First-principles data

* TiF4 adsorbed on Ru(0001), with a quarter layer of O in hcp hollows (2×2), coverage 0.99 per nm², intact: r2SCAN+rVV10 (remark: a bond of the surface opens) shortest F(adsorbate)-Ru(surface) bond length 2.09 Å, shortest Ti(adsorbate)-O(surface) bond length 1.87 Å, largest Δd(Ti-F) on adsorption 0.230 Å